compound, symmetry, case, functional, remark, result, observed
Be₂SeTe, #115, "antimony incorporated on the selenium sublattice (Sb_{Se}), 1 in 16", HSE, -, calculated maximum bandgap in the neighbourhood of the Fermi energy 1.672 eV; calculated HOMO-LUMO energy gap ΔEHL 0.513 eV; net spin magnetic moment per cell 1 Bohr magnetons; largest local spin magnetic moment μ_spin 0.209 Bohr magnetons, -
ScInAl2N4, Pmm2, "Cd substituting for Al (site 1 of 2), 1 in 8", LDA, -, calculated maximum bandgap in the neighbourhood of the Fermi energy 0.906 eV; calculated HOMO-LUMO energy gap ΔEHL 0.000 eV, -
BaH5O3Cl, P4/nmm, "Lu substituting for Ba, 1 in 4", r2SCAN+D3(BJ), -, calculated maximum bandgap in the neighbourhood of the Fermi energy 4.607 eV; calculated HOMO-LUMO energy gap ΔEHL 0.000 eV, -
CdSiP₂, #122, "germanium incorporated on the silicon sublattice (Ge_{Si}), 1 in 8", r2SCAN+D3(BJ), -, calculated maximum bandgap in the neighbourhood of the Fermi energy 1.567 eV; calculated HOMO-LUMO energy gap ΔEHL 1.567 eV, undoped CdSiP2 (I-42d): band gap 2.2 eV
half-Heusler ScRhTe, -, "iridium incorporated on the rhodium sublattice (Ir_{Rh}), 1 in 8", HSE, -, calculated maximum bandgap in the neighbourhood of the Fermi energy 0.939 eV; calculated HOMO-LUMO energy gap ΔEHL 0.939 eV, -
In₂PAs, #24, "mercury incorporated on the indium sublattice (Hg_{In}) (site 2 of 3), 1 in 16", r2SCAN0, doubtful: the cell isn't fully relaxed, calculated maximum bandgap in the neighbourhood of the Fermi energy 0.831 eV; calculated HOMO-LUMO energy gap ΔEHL 0.000 eV; net spin magnetic moment per cell 0.500 Bohr magnetons; largest local spin magnetic moment μ_spin 0.136 Bohr magnetons, -
InSbSe₃, -, 2D sheet, LDA, -, calculated maximum bandgap in the neighbourhood of the Fermi energy 0.643 eV; calculated HOMO-LUMO energy gap ΔEHL 0.643 eV, -
In3Ga4P7, R3m, "Sn substituting for Ga (site 4 of 4), 1 in 12", r²SCAN, "doubtful: the k-mesh, or the interpolation on it, may be too coarse", calculated maximum bandgap in the neighbourhood of the Fermi energy 0.765 eV, -
KLaTi₂O₆, #38, -, r²SCAN, -, calculated maximum bandgap in the neighbourhood of the Fermi energy 2.318 eV; calculated HOMO-LUMO energy gap ΔEHL 2.318 eV, -
LaMnF5, C2/c, "neutral F vacancy (next to 1 Mn), 28-atom cell", HSE12, not the ground state, calculated maximum bandgap in the neighbourhood of the Fermi energy 2.615 eV; calculated HOMO-LUMO energy gap ΔEHL 1.995 eV; net spin magnetic moment per cell 19 Bohr magnetons; largest local spin magnetic moment μ_spin 4.444 Bohr magnetons, -
Ge₃Si₂C₃, #42, -, HSE, -, calculated maximum bandgap in the neighbourhood of the Fermi energy 0.871 eV; calculated HOMO-LUMO energy gap ΔEHL 0.871 eV, -
LaCuSe₂, #14, "phosphorus incorporated on the selenium sublattice (P_{Se}) (5-fold site), 12.5% P", LDA, -, calculated maximum bandgap in the neighbourhood of the Fermi energy 0.631 eV; calculated HOMO-LUMO energy gap ΔEHL 0.000 eV, -
Bi₃AsSe₃, #11, "tellurium incorporated on the selenium sublattice (Te_{Se}) (site 1 of 3), 1 in 12", HSE, "doubtful: the cells may differ in a second way, such as a distortion that only some of them made, so their differences needn't come from the stated change", calculated maximum bandgap in the neighbourhood of the Fermi energy 0.840 eV; calculated HOMO-LUMO energy gap ΔEHL 0.840 eV, -
Sn₂GeSi₃N₈, #12, "gallium incorporated on the germanium sublattice (Ga_{Ge}), 1 in 4", GGA-PBEsol, -, calculated maximum bandgap in the neighbourhood of the Fermi energy 1.265 eV; calculated HOMO-LUMO energy gap ΔEHL 0.000 eV, -
K₂P₂O₅F₂, #15, "silicon incorporated on the phosphorus sublattice (Si_{P}), 1 in 8", GGA-PBEsol, -, calculated maximum bandgap in the neighbourhood of the Fermi energy 4.714 eV; calculated HOMO-LUMO energy gap ΔEHL 0.436 eV, -
In₄Se₃S, -, "phosphorus incorporated on the sulfur sublattice (P_{S}) (site 2 of 2) in a sheet, 1 in 4", HSE12s, -, calculated maximum bandgap in the neighbourhood of the Fermi energy 1.133 eV; calculated HOMO-LUMO energy gap ΔEHL 0.915 eV; net spin magnetic moment per cell 1 Bohr magnetons; largest local spin magnetic moment μ_spin 0.287 Bohr magnetons, -
SnGe₂SSe₂, #156, "gallium incorporated on the tin sublattice (Ga_{Sn}) (next to 3 S and 3 Se), 16.7% Ga", HSE, -, calculated maximum bandgap in the neighbourhood of the Fermi energy 0.364 eV; calculated HOMO-LUMO energy gap ΔEHL 0.000 eV, -
6H-SiC, P63mc, "Ge substituting for C (site 1 of 3), 4.17% Ge", HSE12s, doubtful: the cell isn't fully relaxed, calculated maximum bandgap in the neighbourhood of the Fermi energy 1.077 eV; calculated HOMO-LUMO energy gap ΔEHL 1.077 eV, "undoped SiC (6H, P63mc): band gap 2.86 eV (300 K)"
Ba₂PN₃, #2, "strontium incorporated on the barium sublattice (Sr_{Ba}) (11-fold site), 1 in 12", HSE, -, calculated maximum bandgap in the neighbourhood of the Fermi energy 2.894 eV; calculated HOMO-LUMO energy gap ΔEHL 2.894 eV, -
MgHg2Te3, Cm, "Se substituting for Te (next to 2 Hg and 2 Mg), 1 in 18", AM05, -, calculated maximum bandgap in the neighbourhood of the Fermi energy 0.486 eV; calculated HOMO-LUMO energy gap ΔEHL 0.486 eV, -
ZnInAlTe₄, #82, "lead incorporated on the indium sublattice (Pb_{In}), 1 in 8", M05, doubtful, calculated maximum bandgap in the neighbourhood of the Fermi energy 1.135 eV; calculated HOMO-LUMO energy gap ΔEHL 1.135 eV; net spin magnetic moment per cell 1 Bohr magnetons, -
KInP2S7, C2, -, GGA-PBEsol, -, calculated maximum bandgap in the neighbourhood of the Fermi energy 2.058 eV; calculated HOMO-LUMO energy gap ΔEHL 2.058 eV, -
MgAl₂GeN₄, #121, -, HSE, -, calculated maximum bandgap in the neighbourhood of the Fermi energy 4.714 eV; calculated HOMO-LUMO energy gap ΔEHL 4.714 eV, -
WMoVSe₆, -, 2D sheet, HSE, -, calculated maximum bandgap in the neighbourhood of the Fermi energy 0.777 eV; calculated HOMO-LUMO energy gap ΔEHL 0.777 eV; largest local spin magnetic moment μ_spin 1.240 Bohr magnetons, -
LiBC₄N₄, #215, "germanium incorporated on the boron sublattice (Ge_{B}), 1 in 4", HSE, "doubtful: the run may have ended in a false, metastable or unconverged electronic or spin state", calculated maximum bandgap in the neighbourhood of the Fermi energy 6.750 eV; calculated HOMO-LUMO energy gap ΔEHL 0.272 eV, -
YSc4AlN6, C2/m, -, r²SCAN, -, calculated maximum bandgap in the neighbourhood of the Fermi energy 0.636 eV; calculated HOMO-LUMO energy gap ΔEHL 0.636 eV, -
TiRhCuSn, F-43m, "Zr substituting for Ti, 1 in 8", HSE, -, calculated maximum bandgap in the neighbourhood of the Fermi energy 0.266 eV; calculated HOMO-LUMO energy gap ΔEHL 0.266 eV, -
InGaAl₂S₆, #15, "neutral vacancy on the sulfur sublattice (V_{S}) (next to 1 Al, 1 Ga and 1 In), 40-atom cell", HSE, -, calculated maximum bandgap in the neighbourhood of the Fermi energy 2.613 eV; calculated HOMO-LUMO energy gap ΔEHL 2.613 eV, -
Cd₅ZnSe₃Te₃, #156, "bismuth incorporated on the tellurium sublattice (Bi_{Te}) (site 2 of 3), 1 in 9", HSE, "doubtful: a missing or small moment may come from starting with too little spin, or none", calculated maximum bandgap in the neighbourhood of the Fermi energy 0.787 eV; calculated HOMO-LUMO energy gap ΔEHL 0.000 eV; net spin magnetic moment per cell 0.000 Bohr magnetons; largest local spin magnetic moment μ_spin 0.000 Bohr magnetons, -
SnSiO₄, #65, "sulfur incorporated on the oxygen sublattice (S_{O}) (3-fold site), 1 in 16", HSE, -, calculated maximum bandgap in the neighbourhood of the Fermi energy 2.935 eV; calculated HOMO-LUMO energy gap ΔEHL 2.935 eV, -
CaAgAsO₄, #63, -, HISS, -, calculated maximum bandgap in the neighbourhood of the Fermi energy 4.019 eV; calculated HOMO-LUMO energy gap ΔEHL 4.019 eV, -
KIrS₂, #166, "neutral vacancy on the potassium sublattice (V_{K}), 28-atom cell", AM05, -, calculated maximum bandgap in the neighbourhood of the Fermi energy 1.210 eV; calculated HOMO-LUMO energy gap ΔEHL 0.000 eV, -